formula & symmetry & system & method & remark & result \\
\hline
Mg1 Ru2 Ta1 & Fm-3m & - & r2SCAN+rVV10 & - & density of states within about 0.2 eV of the Fermi energy 0.722 states/eV per atom; Fermi velocity averaged over the Fermi surface 4.208 10⁵ m/s \\
Hg1 Zr5 & P4/mmm & - & TPSS & - & mean atomic volume 22 Å^3/atom \\
Ir2 Sc1 Ta1 & Cmmm & - & hybrid DFT (HSE06) & - & calculated bandgap energy 0.0 eV \\
As3 Cl2 I1 Sr6 & C2/m & - & DFT (r2SCAN) & - & εs 14 \\
Ag4 Au1 Zr1 & P6/mmm & - & DFT (r2SCAN) & without LO-TO splitting & maximum zone-center phonon frequency (no LO-TO splitting) 186 cm-1 \\
Ca1 Lu1 Rh2 & Cmmm & - & PET-OMAD-S (machine-learned potential) & - & mean atomic volume 19 Å^3/atom \\
C1 Ti6 Zn2 & P4/mmm & - & hybrid DFT (HSE06) & - & softest optical mode frequency at q = 0 (negative if unstable) 137.5 cm-1 \\
L10 MnPd & - & +2% uniaxial strain along [001] & rSCAN & - & net magnetic moment μ 0.0 μB/atom \\
H1 Na1 Te1 & C2 & - & PET-OMAD-S (machine-learned potential) & without LO-TO splitting & maximum zone-center phonon frequency (no LO-TO splitting) 1992 cm-1 \\
Cu1 Nb2 O1 S5 & P1 & - & hybrid DFT (HSE06) & - & calculated bandgap energy 0.0 eV \\
Ag1 Ge1 N1 O1 & Pmc2_1 & - & r2SCAN+D3(BJ)-ATM & - & mean electronic dielectric constant ε∞ 5.061; isotropically averaged refractive index n(λ → ∞) 2.250 \\
Al1 Ir1 Ru1 Ta1 & Pmmm & - & DFT (LDA) & doubtful: it includes the strain energy of another functional's geometry & ΔHf -0.6 eV atom⁻¹ \\
Na2 P1 Rb1 S4 & I-42m & - & PET-OMat-S (machine-learned potential) & - & mean atomic volume 27 Å^3/atom \\
Al1 Mn1 & Pm-3m & +0.8% biaxial strain in the (110) plane & MACE-MPA-0 (machine-learned potential) & - & softest optical mode frequency at q = 0 (negative if unstable) 255.1 cm-1 \\
Bi2 O6 Pb1 Sn1 & R3 & - & DFT (PBEsol) & - & effective mass of electrons 0.82 mₑ \\
Ba1 Co1 O8 S2 & C2/m & - & r2SCAN+rVV10 & - & ΔHf -2.0 eV atom⁻¹ \\
rhombohedral Sb2Te3 & R-3m & +2.4% shear strain between [1-100] and [11-20] & DFT (LDA) & - & E(ε) − E(0) 1.698 meV atom⁻¹; τ_shear 0.743 GPa \\
Mg2HfZn6 & P6/mmm & - & SevenNet-l3i5 (machine-learned potential) & - & bulk elastic modulus 68 GPa \\
Pb3 Sn2 Te6 Zn1 & C2/m & - & PET-OMAD-S (machine-learned potential) & - & bulk elastic modulus 43 GPa \\
Ca1 Mg3 N6 Sb2 & P1 & - & DFT (PBEsol) & doubtful: two programs disagree under PBEsol & ΔHf -0.5 eV atom⁻¹ \\
Al1 Mo1 & P4/mmm & - & DFT (PBEsol) & - & softest optical mode frequency at q = 0 (negative if unstable) 203.2 cm-1 \\
Cr1 Ir3 Ni3 V1 & P-6m2 & - & optB88-vdW & - & net magnetic moment μ 0.2 μB/atom \\
Cs2 Li2 Se4 Zr1 & C222 & - & TASK & doubtful & effective mass of electrons 1.71 mₑ \\
Cd4 Hg1 S5 & I-4m2 & - & DFT (r2SCAN) & without LO-TO splitting & maximum zone-center phonon frequency (no LO-TO splitting) 289 cm-1 \\